Computed values

WMoO6 in #103, +1% biaxial strain in the (001) plane, other dimensions held by DFT-PBE → directional harmonic mean hole mass ⟨1/mh*⟩⁻¹ 4.725 m_e, E_strain 1.290 meV/atom, mean in-plane normal stress in the tension-positive convention 1.444 GPa
AuPS4 in I-4 by PET-OMAD-S (machine-learned potential) (remark: doubtful: it relaxed to a cell whose proportions differ from the given one's by over 8%) → ΔHf -0.07 eV/atom
zinc silicon nitride in #160, on the lattice of ZnGeN2 by DFT (LDA) → mean nearest-neighbour (NN) spacing 1.806 Å, mean Si-site bond distance (CN = 4) 1.862 Å
LaAlGa2O6 in #146 by MACE-MPA-0 (machine-learned potential) (remark: without LO-TO splitting) → top zone-centre optical mode 676 cm-1
Fe3Pt2Ni3 in #47, +1.5% shear strain between [100] and [010] by DFT-r2SCAN → theoretical electronic band gap 0.00 eV
W3ReS5Se3 in #156 by DFT-HSE06 → total magnetic moment per atom 0.06 Bohr magnetons per atom
RuCu in #187 by DFT-PBEsol → ΔHf 0.34 eV/atom
NaZnCoF6 in P42nm by DFT-r2SCAN → total magnetic moment per atom 0.45 Bohr magnetons per atom